- Fe5Ni6Ge, slab cut parallel to the (001) plane, ≈10-Å-thick layer with the outermost Fe substituted by Co, indices in the ordered crystal's lattice basis: DFT (r2SCAN) workfunction 4.60 eV
- MoPt3Pd3 (space group P63/m), (0001) surface, 9.0 Å film: EAM (force field) γ_surf 1.86 J/m^2
- trigonal TlMnAsI6 (space group P312): hybrid DFT (HSE06) maximum atom-resolved spin moment 4.498 μ_B
- tetragonal MgLa2Zn3 (space group P4/mmm): PET-OMat-S (machine-learned potential) (remark: doubtful: it relaxed to a cell whose proportions differ from the given one's by over 8%) Hill shear modulus 16.23 GPa, E_Hill 43.05 GPa, stiffness matrix element C11 52.40 GPa, stiffness matrix element C12 30.04 GPa, stiffness matrix element C13 36.58 GPa, stiffness matrix element C33 67.97 GPa
- ScFeAl (space group Amm2), neutral Sc-on-Al antisite (next to 2 Al, 4 Fe and 6 Sc), 36-atom cell, from the pure elements: PET-OMat-S (machine-learned potential) formation energy 1.39 eV
- orthorhombic TaNbW6 (space group Imm2), (010) surface plane, 11.2 Å thick film: HSE12s workfunction 4.84 eV
- IrAsTe, slab cut parallel to the (010) plane, approx. thickness 12 Å, Se instead of the outermost Te: hybrid DFT (HSE06) calculated electronic band gap 1.40 eV
- triclinic Zr3Ta2WC6 (space group P1): SCAN+rVV10 density of states N(E) averaged over approximately E_F ± 0.4 eV 0.292 states/eV per atom
- BaPt4Si4 (space group I4/m): hybrid DFT (HSE06) density of states N(E) averaged over approximately E_F ± 0.2 eV 0.148 states/eV per atom
- 2H-tungsten telluride, Ge dopant on a W site (Ge_W), substituted fraction x = 1/8: HSE12s (remark: doubtful) net spin magnetic moment per cell 0.500 μ_B, maximum atom-resolved spin moment 0.058 μ_B
- tetragonal La2YGaN (space group P4/mmm), neutral Y vacancy defect (v_Y), 30 atoms/cell: DFT (r2SCAN) density of states N(E) averaged over approximately E_F ± 0.4 eV 0.475 states/eV per atom
- tetragonal Ca2Pd3AuAl4 (space group P-4m2): DFT (r2SCAN) lattice parameter a 4.387 Å, unit-cell edge length c 10.01 Å
- orthorhombic Ca3S5O (space group Imm2): DFT-PBEsol conduction-band effective mass 0.31 m_0
- orthorhombic LiCaBi (space group Pnma), (100) surface plane, 3.8 Å thick film: rMS-RPBEl (remark: doubtful: it includes the strain energy of another functional's geometry) γ_surf 0.53 J/m^2
- rhombohedral CsCrSe2 (space group R-3m), neutral Se vacancy defect (v_Se), relative to the pure elements, supercell of 52 atoms: SevenNet-0 (machine-learned potential) formation energy 2.06 eV
- cubic Ni3W (space group Pm-3m): hybrid DFT (HSE06) magnetization M 0.53 μB/atom